DFT results

[DFT-HSE06] KLaS2 (R-3m): calculated smallest direct gap = 3.825 eV, hole mass (harmonic mean over directions) = 0.749 m_e
[B3PW91] cadmium zirconate (Pnma), in the CaZrO3 lattice: calculated smallest direct gap = 4.366 eV